First-principles data

Task: estimate the r2SCAN+rVV10 result for MgBr2·4H2O in #14.
Answer: DOS effective mass md* of the conduction band 0.39 m₀, NC (300 K) 6e+18 per cm³, energy separation to the next conduction band 2.28 eV, mh 2.3 m₀, m*_DOS,h 3.3 m₀ and valence band effective density of states Nv at 300 K 1.5e+20 per cm³